When the (112̄0) facet of HfTa₂MoC₃ (space group R3m) (6.2 Å thick layer) is calculated with r²SCAN, the electron work function is 3.75 eV.
We ran r2SCAN+SOC on the (101) facet of Pt₃Ga (space group I4/mcm) (11.2 Å thick layer) and found that its electron work function is 5.15 eV.
We ran r²SCAN on the (100) facet of MnFe₂Ni₃ (space group C2/m) (7.4 Å thick layer) and found that its electron work function is 4.14 eV.
We ran r²SCAN on a slab cut parallel to the (100) plane of Nb₃W₄Mo₄ (≈14-Å-thick layer with the outermost W substituted by Al, indices in the ordered crystal's lattice basis) and found that its electron work function is 4.58 eV.